## Ni2Co3O8 [C2/m], (100) surface
DFT (r2SCAN) results
work function φ: 5.63 eV

## ThHg2 [P63/mmc], (10-13) surface
DFT (r2SCAN) results
work function φ: 3.50 eV

## Tc2TiPa(111) slab [Fm-3m]
DFT (r2SCAN) results
work function φ: 3.81 eV

## TiFeSb [F-43m], (110) surface
DFT (r2SCAN) results
work function φ: 4.12 eV